DFT results

TiRhAl6 (P4/mmm, No. 123); hybrid DFT (HSE06); ΔH_f: -0.51 eV/atom
Mg6LaZr (P4/mmm, No. 123); PET-OMat-S (machine-learned potential); ΔH_f: 0.00 eV/atom
RbRhSe2 (R-3m, No. 166); DFT (PBEsol); ΔH_f: -0.71 eV/atom
Na4BaSb2 (R-3m); AM05; ΔH_f: -0.62 eV/atom